Simulation summary

| formula | case | method | density of states within about 0.4 eV of the Fermi level [states/eV per atom] |
|---|---|---|---|
| ε-ditungsten carbide | fluorine substitutional on carbon (F(C)) (site 1 of 2), 1 in 9 | DFT (PBEsol) | 0.597 |